DFT results

r2SCAN meta-GGA predicts that lead interstitial in hydrogenated SiCN glass, 39 at.% hydrogen (charge state 0, averaged over the lowest-energy site in each cell) (remark: the glass is a bond-switching model) has a net Bader charge of Pb of 0.83 e and a total spin moment of the cell of 0 Bohr magnetons. r2SCAN meta-GGA gives a Pb dopant on a Hf site in monoclinic HfO$_{2}$ (charge -2, atom: Pb with 7 O at 2.25 to 2.55 Å, part of the defect) a ground-state q$_{Bader}$(Pb) of 1.43 e. r²SCAN+rVV10 predicts that single Pb atom on unsupported 1H-phase MoS$_{2}$ monolayer with a Mo vacancy and three of the S atoms bonded to it also missing, cut from the upper face (in its adsorbed configuration, reached from the upper face) has a net Bader charge of Pb of 0.74 e, a Hirshfeld magnetic moment of Pb of 0.00 Bohr magnetons, a total spin moment of the cell of 0 Bohr magnetons and a nearest-neighbour Pb–Mo distance of 3.02 Å. r2SCAN meta-GGA gives an extra Pb atom in amorphous SiO2 (charge +1, mean over cells) (remark: a learned potential made the glass) a Bader charge of Pb at the start of migration of 0.88 e, a M$_{tot}$ at the migration IS of 1 Bohr magnetons, a d$_{NN}$(Pb) in the initial state of migration of 2.61 Å and an initial-state strain energy of the glass matrix for migration of 0.35 eV. r2SCAN meta-GGA gives cleavage through a sheet of Pb on Si sites in the (111) plane of Si (space group Fd-3m) (1.95 Pb per nm² or 1 per 4 primitive cells of the plane, neutral cell, cut between atomic planes 2.36 Å apart, with Pb on the relaxed surface after cleaving) a Pb Bader charge of 0.26 e, a shortest Pb-Si interatomic distance of 2.709 Å and a Pb height above the topmost host atom of 1.24 Å. r²SCAN (VASP) predicts that Pb_Ge at the (111) intrinsic stacking fault in Ge (space group Fd$\bar{3}$m, cubic) (charge state 0) has a Bader charge on Pb at the site closest to the fault plane of 0.1 e, a d$_{min}$(Pb–Ge) at the site closest to the fault plane of 2.648 Å, a Pb off-site displacement (site nearest the fault plane) of 0.02 Å, a Bader charge of Pb far from the fault of 0.1 e, a distance from Pb to its nearest Ge neighbor in the bulk-like region far from the fault of 2.640 Å and a Pb off-site displacement (far from the fault plane) of 0.00 Å. r2SCAN meta-GGA gives Pb substituting for Mo at the unstable stacking fault for 1/2[1$\bar{1}$1] slip on (110) in Mo (space group Im$\bar{3}$m, cubic) a Bader charge on Pb at the site closest to the fault plane of -0.39 e, a d$_{NN}$(Pb), site closest to fault plane of 2.805 Å, a Bader charge of Pb far from the fault of -0.39 e, a d$_{NN}$(Pb) far from the fault of 2.819 Å and a relaxation volume at a bulk-like site far from the fault plane of 6.3 Å^3. r2SCAN meta-GGA predicts that interstitial Pb in amorphous Pd$_{78}$Cu$_{6}$Si$_{16}$ (initially placed in the largest voids and relaxed, averaged over sites) (remark: a learned potential made the glass) has an atoms-in-molecules (AIM) charge on Pb in its relaxed site of 0.60 e, a QTAIM atomic volume of Pb at the equilibrium position of 18.4 Å^3, a local magnetic moment of Pb in the relaxed position of 0.0 Bohr magnetons and a minimum interatomic distance to Pb at its resting site of 2.71 Å. r²SCAN+rVV10 gives one lead atom on a free-standing graphene sheet with a single carbon vacancy (where the atom settles on the sheet) a net Bader charge of Pb of 0.79 e, a Hirshfeld magnetic moment of Pb of 0.00 Bohr magnetons, a total spin moment of the cell of 0 Bohr magnetons and a nearest-neighbour Pb–C distance of 2.25 Å. r2SCAN meta-GGA predicts that Pb on Si's site at the extrinsic stacking fault on (111) in SiC (space group F-43m) (charge 0) has a Bader charge on Pb at the site closest to the fault plane of 1.20 e, a d$_{NN}$(Pb), site closest to fault plane of 2.147 Å, a Bader charge of Pb far from the fault of 1.16 e, a d$_{NN}$(Pb) far from the fault of 2.15 Å and a relaxation volume at a bulk-like site far from the fault plane of 12.4 Å^3. r²SCAN+rVV10 gives one Pb atom on defect-free freestanding single-layer 1T-ZrS$_{2}$ (where the atom settles on the sheet) a net Bader charge of Pb of 1.08 e, a nearest-neighbour Pb–S distance of 2.68 Å and a nearest-neighbour Pb–Zr distance of 3.50 Å. r²SCAN+rVV10 gives lone Pb atom on a substrate-free h-BN monolayer having a single vacancy at an N site (adsorbed from below) a net Bader charge of Pb of 0.14 e, a Hirshfeld magnetic moment of Pb of 0.47 Bohr magnetons, a total spin moment of the cell of 1 Bohr magnetons and a nearest-neighbour Pb–B distance of 2.35 Å. r2SCAN meta-GGA gives an extra Pb atom in porous organosilicate glass (SiCOH) with two methyl groups to three Si (charge 0, mean over cells' lowest sites) (remark: the glass is a bond-switching model) a net Bader charge of Pb of 0.86 e and a total spin moment of the cell of 0 Bohr magnetons. r2SCAN meta-GGA predicts that Pb substituting for Pt at the (111) coherent twin boundary in Pt (space group Fm$\bar{3}$m, cubic) has a Bader charge on Pb at the site closest to the fault plane of 0.95 e, a d$_{NN}$(Pb), site closest to fault plane of 2.828 Å, a Bader charge of Pb far from the fault of 0.97 e, a d$_{NN}$(Pb) far from the fault of 2.819 Å and a relaxation volume at a bulk-like site far from the fault plane of 6.8 Å^3. r2SCAN meta-GGA gives Pb on Cu's site at the coherent twin boundary on (111) in Cu (space group Fm-3m) a Bader charge on Pb at the site closest to the fault plane of 0.12 e, a d$_{NN}$(Pb), site closest to fault plane of 2.632 Å, a Bader charge of Pb far from the fault of 0.13 e, a d$_{NN}$(Pb) far from the fault of 2.632 Å and a relaxation volume at a bulk-like site far from the fault plane of 14.4 Å^3.